Q: What does PW91 give for ordered Sn0.125Ge0.125Si0.75 [Amm2, #38] (remark: doubtful: it includes the strain energy of another functional's geometry)?
A: The ΔE_mix vs. Cmcm GeSi3 and Cmcm SnSi3 is -8.084 meV atom⁻¹.